Computed values

r2SCAN+rVV10 gives the reaction Si-O + H2 → Si-H + H-O of one molecule with one Si-O bond in amorphous SiO₂ (low density) (at one 1.62 Å bond picked as typical, with the attacked Si bonded to 4 O, and the leaving O to 2 Si at an angle of 129° to the bond) (remark: the glass is a bond-switching model) a zero-point correction to the energy of the molecule beside the bond before it reacts (relative to the free gas and the empty glass) of 0.05 eV, a zero-point correction to the transition-state energy (relative to the free gas and the empty glass) of 0.13 eV and a zero-point correction to the reaction energy (from the free gas and the empty glass) of 0.25 eV.
PBEsol on HSE06 geometries gives the C_O-W_Hf associate in monoclinic hafnium(IV) oxide [P2₁/c, no. 14] (charge -1, spin 1/2, on the O site with 4 Hf at a mean 2.20 Å, about C1 symmetry, nucleus: O with 1 W at 2.14 Å and 3 Hf at 2.15 to 2.29 Å, 2.14 Å from the atom with the most spin) an isotropic ¹⁷O hyperfine coupling a of -4.53 MHz, an axial ¹⁷O hyperfine coupling b (A∥ = a + 2b) of -3.49 MHz, a quadrupole coupling eQVzz/h of ¹⁷O of -1.53 MHz and a net spin on the atom (in its Voronoi cell) of 0.031 electrons.